Computed values

When La substituting for Y in YAuO2 [P63/mmc] (1 in 8) is calculated with r2SCAN, the computed largest spacing between adjacent energy levels near the Fermi level is 2.986 eV and the computed HOMO-LUMO gap is 2.986 eV.

We ran N12 on a lead substitutional on tin (PbSn) in K2NiF4-type Ba2SnO4 (1 out of 5) and found that its computed largest spacing between adjacent energy levels near the Fermi level is 2.369 eV and its computed HOMO-LUMO gap is 2.369 eV.